First-principles data

[r2SCAN+rVV10] CsLi2Sb (space group #63): magnetic moment = 0.0 μB/atom
[r2SCAN+rVV10] Li8PbHg4Sn3Te16 (space group #81): magnetic moment = 0.0 μB/atom